Simulation summary

GGA-PBE run on Ba1 Ge2 Mg2 Na2 (space group #166) finished: calculated band gap E_g = 0.00 eV
HSE run on antifluorite Mg2Sn (space group Fm-3m) finished: calculated band gap E_g = 0.20 eV [experiment: band gap 0.21 eV (antifluorite, 298 K)]
r²SCAN run on H4 N2 Sr2 (space group #44) finished: calculated band gap E_g = 2.59 eV
r²SCAN run on Au2 Cl1 Cs3 (space group #164) finished: calculated band gap E_g = 2.81 eV
HSE run on cubic perovskite RbMgH3 finished: calculated band gap E_g = 3.24 eV
DD-r²SCANH run on perovskite KMgF3 (space group Pm-3m) finished: calculated band gap E_g = 13.74 eV
HSE run on Bi1 Ca1 Rb1 (space group #62) finished: calculated band gap E_g = 1.32 eV
r²SCAN run on B1 Os2 Zr1 (space group #221) finished: calculated band gap E_g = 0.00 eV
HSE run on Mo1 O6 Ra2 Sr1 (space group #148) finished: calculated band gap E_g = 3.53 eV
r²SCAN run on Ca1 La1 O6 Re1 (space group #41) finished: calculated band gap E_g = 1.64 eV
HSE run on Cd1 In2 P3 Rb1 (space group #156) finished: calculated band gap E_g = 1.07 eV
r²SCAN run on full-Heusler LuNi2Sn finished: calculated band gap E_g = 0.00 eV